Crystal; Case; Functional; Remark; Result
free-standing (110) slab of tetragonal (P42/nmc) ZrO2 with 6 cation layers; indices for (a, b, c) = (3.6, 3.6, 5.2) Å, 3 H2O(ads) per 26 Å² on each side; LDA on r2SCAN+rVV10 geometries; not checked against measurements; "E − E_ref (ref.: bulk monoclinic P21/c with isolated H2O at 0 K) -254.2 meV per cation; total energy of the corresponding bulk phase relative to the bulk m-phase (P21/c) 54.7 meV per cation"
free-standing (112) slab of tetragonal (P42/nmc) HfO2 with 8 cation layers; indices for (a, b, c) = (3.6, 3.6, 5.2) Å, 4 H2O(ads) per 36 Å² on each side; LDA on r2SCAN+rVV10 geometries; "not checked against measurements; it may have no barrier to the lower form; only metastable"; E − E_ref (ref.: bulk monoclinic P21/c with isolated H2O at 0 K) -172.1 meV per cation
free-standing (110) slab of tetragonal (P42/nmc) Hf0.5Zr0.5O2 with 6 cation layers; indexed using lattice parameters 3.6, 3.6 and 5.2 Å, alternating planes of hafnium and zirconium, uptake of 2 H2O per 26 Å² cell on each face; LDA on r2SCAN+rVV10 geometries; "not checked against measurements; it may have no barrier to the lower form; only metastable"; E − E_ref (ref.: bulk monoclinic P21/c with isolated H2O at 0 K) -94.0 meV per cation